First-principles data

At the PBEsol+DMFT level, V3HfS5Te3 (space group P3m1) shows a largest lasting moment of a d shell in the paramagnet of 0.667 μB, a largest instantaneous moment of a d shell of 1.940 μB and a mass enhancement of the quasiparticles of 1.561.
According to PBEsol+DMFT, Co2Ta3 (space group I4/mmm) has a largest lasting moment of a d shell in the paramagnet of 0.288 μB, a largest instantaneous moment of a d shell of 1.456 μB and a mass enhancement of the quasiparticles of 1.296.
According to PBEsol+DMFT, W3VSe8 (space group P-6m2) has a largest lasting moment of a d shell in the paramagnet of 0.587 μB, a largest instantaneous moment of a d shell of 1.872 μB and a mass enhancement of the quasiparticles of 1.544.
According to PBEsol+DMFT, Co4NbGe3 (space group I4/mmm) has a largest lasting moment of a d shell in the paramagnet of 0.315 μB, a largest instantaneous moment of a d shell of 1.699 μB and a mass enhancement of the quasiparticles of 1.523.
According to PBEsol+DMFT, MnPt6In (space group P4/mmm) has a largest lasting moment of a d shell in the paramagnet of 3.878 μB and a largest instantaneous moment of a d shell of 3.994 μB.
According to PBEsol+DMFT, TaMn2CoO6 (space group P1) has a largest lasting moment of a d shell in the paramagnet of 4.742 μB and a largest instantaneous moment of a d shell of 4.769 μB.
According to PBEsol+DMFT, V4ZrS10 (space group P-3m1) has a largest lasting moment of a d shell in the paramagnet of 0.634 μB, a largest instantaneous moment of a d shell of 1.868 μB and a mass enhancement of the quasiparticles of 1.569.
According to PBEsol+DMFT, B19 PtNb (under +3.6% shear between [010] and [001]) has a largest lasting moment of a d shell in the paramagnet of 0.148 μB, a largest instantaneous moment of a d shell of 1.742 μB and a mass enhancement of the quasiparticles of 1.122.
According to PBEsol+DMFT, Ni9Ca2Sr (space group R-3m) has a largest lasting moment of a d shell in the paramagnet of 0.242 μB, a largest instantaneous moment of a d shell of 0.977 μB and a mass enhancement of the quasiparticles of 1.898.
According to PBEsol+DMFT, Pd4Pt2Cu2Co (space group Imm2) has a largest lasting moment of a d shell in the paramagnet of 1.778 μB and a largest instantaneous moment of a d shell of 1.964 μB.
According to PBEsol+DMFT, Ga3Rh4Mg (space group Cmmm) has a largest lasting moment of a d shell in the paramagnet of 0.000 μB, a largest instantaneous moment of a d shell of 1.129 μB and a mass enhancement of the quasiparticles of 1.087.
At the PBEsol+DMFT level, AuNi3O (space group Pm-3m) shows a largest lasting moment of a d shell in the paramagnet of 0.323 μB, a largest instantaneous moment of a d shell of 1.040 μB and a mass enhancement of the quasiparticles of 2.160.
At the PBEsol+DMFT level, GaNiSi2O6 (space group R3) (R3 atomic arrangement with 46% mixed pairs) shows a largest lasting moment of a d shell in the paramagnet of 0.962 μB and a largest instantaneous moment of a d shell of 1.011 μB.
According to PBEsol+DMFT, PbCoRuO6 (space group P312) (uniaxial ε_[0001] = -2.25%, ε⊥ = 0) has a largest lasting moment of a d shell in the paramagnet of 1.365 μB and a largest instantaneous moment of a d shell of 2.079 μB.
At the PBEsol+DMFT level, MnNi5 (space group P-62m) (-2.25% biaxial strain in the (0001) plane) shows a largest lasting moment of a d shell in the paramagnet of 3.233 μB and a largest instantaneous moment of a d shell of 3.464 μB.
At the PBEsol+DMFT level, Cu3SrGe4O12 (space group Im-3) shows a largest lasting moment of a d shell in the paramagnet of 0.866 μB and a largest instantaneous moment of a d shell of 0.942 μB.
According to PBEsol+DMFT, ZnIr2Ti2 (space group P4/mbm) (in the unit cell of Hf2Ir2Zn) has a largest lasting moment of a d shell in the paramagnet of 0.144 μB, a largest instantaneous moment of a d shell of 1.578 μB and a mass enhancement of the quasiparticles of 1.129.
At the PBEsol+DMFT level, Ag3NiO6 (space group Cmmm) (in the unit cell of NiCu3O6) shows a largest lasting moment of a d shell in the paramagnet of 1.265 μB and a largest instantaneous moment of a d shell of 1.573 μB.
According to PBEsol+DMFT, BiNiPbF (space group P4/nmm) ([001] axis strained uniaxially by +0.75%) has a largest lasting moment of a d shell in the paramagnet of 0.131 μB, a largest instantaneous moment of a d shell of 0.979 μB and a mass enhancement of the quasiparticles of 1.424.
At the PBEsol+DMFT level, Ni2PtCo3 (space group P2/m) shows a largest lasting moment of a d shell in the paramagnet of 1.222 μB, a largest instantaneous moment of a d shell of 1.754 μB and a mass enhancement of the quasiparticles of 2.776.
At the PBEsol+DMFT level, Sn4V (space group I-42m) shows a largest lasting moment of a d shell in the paramagnet of 0.880 μB, a largest instantaneous moment of a d shell of 2.122 μB and a mass enhancement of the quasiparticles of 1.596.
According to PBEsol+DMFT, Mn2CoZnC (space group P4/mmm) has a largest lasting moment of a d shell in the paramagnet of 1.988 μB and a largest instantaneous moment of a d shell of 2.626 μB.
At the PBEsol+DMFT level, Ga2CoFe4 (space group R-3m) shows a largest lasting moment of a d shell in the paramagnet of 1.912 μB and a largest instantaneous moment of a d shell of 2.382 μB.
According to PBEsol+DMFT, Fe2WCSn (space group P4/mmm) ((001)-plane biaxial strain: +2%) has a largest lasting moment of a d shell in the paramagnet of 1.498 μB, a largest instantaneous moment of a d shell of 2.138 μB and a mass enhancement of the quasiparticles of 4.139.
At the PBEsol+DMFT level, Pt4Co4Si3Ge (space group Pm) shows a largest lasting moment of a d shell in the paramagnet of 0.625 μB, a largest instantaneous moment of a d shell of 1.491 μB and a mass enhancement of the quasiparticles of 1.761.
At the PBEsol+DMFT level, Cr2Sr3C8 (space group R-3m) shows a largest lasting moment of a d shell in the paramagnet of 0.473 μB, a largest instantaneous moment of a d shell of 1.893 μB and a mass enhancement of the quasiparticles of 1.289.
According to PBEsol+DMFT, CoRu3Sc2 (space group R-3m) ([0001] axis strained uniaxially by +1%) has a largest lasting moment of a d shell in the paramagnet of 0.349 μB, a largest instantaneous moment of a d shell of 1.528 μB and a mass enhancement of the quasiparticles of 1.326.
According to PBEsol+DMFT, Ni2Ir3Pd2 (space group R3m) has a largest lasting moment of a d shell in the paramagnet of 0.226 μB, a largest instantaneous moment of a d shell of 1.051 μB and a mass enhancement of the quasiparticles of 1.222.
According to PBEsol+DMFT, V2W2STe7 (space group P3m1) ((0001)-plane biaxial strain: +2%) has a largest lasting moment of a d shell in the paramagnet of 0.823 μB, a largest instantaneous moment of a d shell of 2.030 μB and a mass enhancement of the quasiparticles of 1.832.
According to PBEsol+DMFT, Mn2HfWO8 (space group Cmmm) has a largest lasting moment of a d shell in the paramagnet of 3.859 μB and a largest instantaneous moment of a d shell of 3.944 μB.
According to PBEsol+DMFT, Fe2Mg2Ge2N (space group C2/m) has a largest lasting moment of a d shell in the paramagnet of 0.294 μB, a largest instantaneous moment of a d shell of 1.788 μB and a mass enhancement of the quasiparticles of 1.368.
At the PBEsol+DMFT level, Ir2Fe (space group P21/m) shows a largest lasting moment of a d shell in the paramagnet of 1.128 μB, a largest instantaneous moment of a d shell of 2.137 μB and a mass enhancement of the quasiparticles of 1.874.